First-principles data

C6H2CaO4S in Pbcm, orthorhombic by r2SCAN+rVV10 -> electron mass (along a) 2.0 m_e, electron mass (along c) 4.0 m_e, electron mass (along b) 11 m_e
SrSnO3 in R-3 by DFT-r2SCAN -> electron mass (in the ab plane) 0.35 m_e, electron mass (along c) 0.46 m_e
K3DyBi2Se6 (potassium dysprosium bismuth selenide) in C2/m, monoclinic by r2SCAN+rVV10 -> electron mass (along a) 0.35 m_e, electron mass (along b) 0.36 m_e, electron mass (normal to the ab plane) 8.7 m_e
AlV3O6 (aluminum vanadium oxide) in C2, monoclinic by r2SCAN+U -> electron mass (along b) 4.7 m_e